When Hf2Cu2In2Se5S [No. 6] ([100] axis strained uniaxially by -1.5%) is calculated with MACE-MPA-0 (machine-learned potential), the atomic volume is 24.3 Å³ per atom. We ran r2SCAN+SOC on Ga4SnSb2Te [Fmm2] (Fmm2 order) (remark: doubtful: it includes the strain energy of another functional's geometry) and found that its E − E(I-42m ordering) is 14.96 meV/atom. When ReCsCl6 [No. 166] (under 1 GPa pressure) is calculated with PBEsol, the density of states within about 0.2 eV of the Fermi energy is 0.550 states/eV per atom, the spin polarization near the Fermi level is 98.97 % and the maximum local spin moment is 1.093 Bohr magnetons. We ran HSE06 on FeCrNa6Si2C2O14 [No. 6] (strained +1.5% in shear between [010] and [100]) (remark: not the ground state) and found that its net spin moment is 0.31 Bohr magnetons per atom. We ran r2SCAN on CrFeNi6 [P4/mmm] and found that its theoretical Eg is 0.00 eV. We ran PBEsol on AlZnRh2Fe2Ti2 [No. 115] and found that its minimum optical phonon frequency ω_min at the Γ point (imaginary modes negative) is 126.3 1/cm. When Co6FeV [No. 187] is calculated with PET-OMat-S (machine-learned potential), the enthalpy of formation is -0.05 eV/atom. When MoTaSe4 [C2/m] is calculated with r2SCAN+rVV10, the crystallographic density Dx is 7.652 g cm⁻³, the mean nearest-neighbour distance is 2.566 Å, the lattice parameter a is 14.02 Å, the unit-cell edge length b is 3.419 Å, the cell length c is 5.914 Å and the lattice angle β of the conventional cell is 114.8 °. When BiNi2GaO6 [R3] is calculated with PBEsol+SOC, the density of states within about 0.2 eV of the Fermi energy is 0.294 states/eV per atom, the maximum local spin moment is 1.288 Bohr magnetons and the largest single-atom μ_orb (magnitude) is 0.116 Bohr magnetons. When FeY2C [No. 71] (+0.5% biaxial strain parallel to (001)) is calculated with PBEsol, the atomic volume is 20.2 Å³ per atom. We ran r2SCAN on Zr4O2SbS [P-6m2] (+1.5% shear strain between [0001] and [1-100]) and found that its density of states within about 0.2 eV of the Fermi energy is 0.486 states/eV per atom, its strain energy Es is 0.862 meV/atom and its stress in shear is 1.138 GPa. When LiZr2Mo [P4/mmm] is calculated with revTPSS (remark: doubtful: it relaxed to a cell whose proportions differ from the given one's by over 8%), the density of states within about 0.2 eV of the Fermi energy is 1.072 states/eV per atom and the ⟨vF⟩ is 2.933 10⁵ m/s.